| Crystal | Space group | Case | Method | Remark | Integrated p spin density inside the atomic PAW sphere [electrons] |
|---|---|---|---|---|---|
| orthorhombic HfO₂ (hafnium(IV) oxide) | No. 29 | Si-Ti pair (Si_Hf–Ti_Hf), charge +1, spin 1/2, about C1 symmetry, nucleus: O with 3 Hf at 2.00 to 2.23 Å, 2.79 Å from the atom with the most spin | DFT-HSE06 | a lower, rearranged state exists; the electron may be partly the host's own | 0.030 |
| alpha-aluminum(III) oxide | - | C-Ga pair (C_O–Ga_Al), charge 0, spin 1, about C1 symmetry, nucleus: O with 4 Al at 1.86 to 1.99 Å, 2.73 Å from the atom with the most spin, mean of 2 alike | DFT-HSE06 | - | 0.029 |